DFT results

Q: What does r2SCAN give for a two-dimensional (2D) nanosheet of 1T-titanium diselenide (space group P-3m1, #164) (5-layer-thick film)?
A: The DOS within ~0.2 eV of EF is 0.229 states/eV per atom.

Task: estimate the r2SCAN result for a (110)-oriented surface of orthorhombic In4Cu (space group Ccce, #68) (film 8.2 angstroms in thickness).
Answer: DOS within ~0.2 eV of EF 0.438 states/eV per atom

Task: estimate the r2SCAN result for the (111) surface of NiSi2 (space group Fm-3m) (18.7 Å film).
Answer: DOS within ~0.2 eV of EF 0.285 states/eV per atom

Q: What does rVV10 give for rhombohedral tantalum disulfide (space group R-3m, #166)?
A: The DOS within ~0.2 eV of EF is 0.479 states/eV per atom.

Task: estimate the PBEsol result for tetragonal Ni2CoSi6 (space group I4/mmm, #139).
Answer: DOS within ~0.2 eV of EF 0.160 states/eV per atom

Q: What does vdW-DF-cx give for monoclinic Sn2TeS2Se (space group Cm, #8) (remark: doubtful)?
A: The DOS within ~0.2 eV of EF is 0.130 states/eV per atom.

Q: What does PBE give for a (110)-oriented surface of orthorhombic TiTaSi4 (space group F222, #22) (film 6.2 angstroms in thickness)?
A: The DOS within ~0.2 eV of EF is 0.645 states/eV per atom.

Task: estimate the PBE result for a (010)-oriented surface of monoclinic WNbCN (space group Cm, #8) (film 8.7 angstroms in thickness).
Answer: DOS within ~0.2 eV of EF 0.517 states/eV per atom

Q: What does PBEsol give for a (100)-oriented surface of tetragonal CdAl2 (space group I4/mmm, #139) (film 6.1 angstroms in thickness)?
A: The DOS within ~0.2 eV of EF is 0.466 states/eV per atom.

Task: estimate the PBE result for a (100) slab of PdHf2 (roughly 8 angstroms thick).
Answer: DOS within ~0.2 eV of EF 0.770 states/eV per atom

Task: estimate the PBE+SOC result for a (11-20)-oriented surface of rhombohedral IrAl (space group R-3m, #166) (film 5.6 angstroms in thickness) (remark: doubtful).
Answer: DOS within ~0.2 eV of EF 0.857 states/eV per atom

Q: What does PBE give for rhombohedral CuAl (space group R-3m, #166)?
A: The DOS within ~0.2 eV of EF is 0.310 states/eV per atom and the ⟨vF⟩ is 9.495 10⁵ m/s.

Q: What does rSCAN give for a (110)-oriented surface of cubic CoBe (space group Pm-3m, #221) (film 7.3 angstroms in thickness)?
A: The DOS within ~0.2 eV of EF is 0.752 states/eV per atom, the spin polarization near the Fermi level is -57.73 % and the largest local spin magnetic moment μ_spin is 1.463 μ_B.

Task: estimate the RPBE result for a (001) slab of GaAu (around 13 angstroms thick, outermost gallium swapped out for tin).
Answer: DOS within ~0.2 eV of EF 0.432 states/eV per atom

Q: What does PBEsol give for hexagonal AuPd (space group P-6m2, #187)?
A: The DOS within ~0.2 eV of EF is 0.610 states/eV per atom and the ⟨vF⟩ is 5.472 10⁵ m/s.

Q: What does PBE give for the (100) surface of Hf4CN (space group Cmmm) (3.8 Å film)?
A: The DOS within ~0.2 eV of EF is 0.966 states/eV per atom.

Task: estimate the WC result for a (001)-oriented surface of molybdenum (film 11.0 angstroms in thickness).
Answer: DOS within ~0.2 eV of EF 0.963 states/eV per atom

Q: What does LDA give for a (111)-oriented surface of cubic CdMg3 (space group Pm-3m, #221) (film 5.0 angstroms in thickness) (remark: doubtful)?
A: The DOS within ~0.2 eV of EF is 0.405 states/eV per atom.

Task: estimate the r²SCAN+rVV10 result for a two-dimensional (2D) nanosheet of monoclinic SnTiSe4 (space group P2/m, #10) (1-layer-thick film).
Answer: DOS within ~0.2 eV of EF 0.185 states/eV per atom

Q: What does PBE give for a (111)-oriented surface of CaF2-type cobalt disilicide (film 6.2 angstroms in thickness)?
A: The DOS within ~0.2 eV of EF is 0.588 states/eV per atom.

Q: What does PBE+D3(BJ) give for a sheet of ZrSeTe (space group P3m1) (3 layers)?
A: The DOS within ~0.2 eV of EF is 0.251 states/eV per atom.

Q: What does PBEsol give for the (110) surface of rock-salt LuSe (space group Fm-3m) (7.8 Å film)?
A: The DOS within ~0.2 eV of EF is 0.508 states/eV per atom.

Task: estimate the r2SCAN result for a (100) slab of Pt2GeSi (film thickness ca. 8 Å, Miller indices {110} in the underlying tetragonal lattice, Ti substitution at the outermost Ge positions).
Answer: DOS within ~0.2 eV of EF 0.466 states/eV per atom

Q: What does PBEsol give for a (001)-oriented surface of monoclinic Al4Li9 (space group C2/m, #12) (film 10.3 angstroms in thickness)?
A: The DOS within ~0.2 eV of EF is 0.307 states/eV per atom.

Task: estimate the PBEsol result for S-phase Al2CuMg.
Answer: DOS within ~0.2 eV of EF 0.275 states/eV per atom

Q: What does r2SCAN give for a (110)-oriented surface of tetragonal CuRuWTi (space group P4mm, #99) (film 8.8 angstroms in thickness)?
A: The DOS within ~0.2 eV of EF is 0.816 states/eV per atom.

Q: What does r²SCAN+rVV10 give for a (001)-oriented surface of orthorhombic NbHf2N3 (space group Cmcm, #63) (film 8.9 angstroms in thickness)?
A: The DOS within ~0.2 eV of EF is 0.385 states/eV per atom.

Task: estimate the PBEsol result for a (100)-oriented surface of orthorhombic Ru2PSb (space group Pmn2_1, #31) (film 7.9 angstroms in thickness).
Answer: DOS within ~0.2 eV of EF 0.786 states/eV per atom

Task: estimate the PBEsol result for a (11-20)-oriented surface of θ-tantalum nitride (space group P-6m2, #187) (film 5.9 angstroms in thickness).
Answer: DOS within ~0.2 eV of EF 0.561 states/eV per atom

Q: What does PBEsol give for a (100)-oriented surface of monoclinic TiZrGe2Si2 (space group C2, #5) (film 8.7 angstroms in thickness)?
A: The DOS within ~0.2 eV of EF is 0.518 states/eV per atom.

Task: estimate the LDA result for a (100)-oriented surface of tetragonal In3P2As (space group I4/mmm, #139) (film 3.9 angstroms in thickness) (remark: doubtful).
Answer: DOS within ~0.2 eV of EF 0.315 states/eV per atom

Task: estimate the r2SCAN result for a (110)-oriented surface of orthorhombic CuPt2Co (space group Pmmm, #47) (film 8.6 angstroms in thickness).
Answer: DOS within ~0.2 eV of EF 0.681 states/eV per atom and largest local spin magnetic moment μ_spin 2.245 μ_B